Calculated properties

YbFeIn5 (No. 123) by DFT-PBEsol (remark: not the ground state; 4f moments left out) -> spin polarisation near the Fermi level -54.81 %, largest spin moment on one atom 1.651 μB
CeCu2Pb2 (I4/mmm) by DFT-HSE06 -> spin polarisation near the Fermi level -1.27 %, largest spin moment on one atom 1.016 μB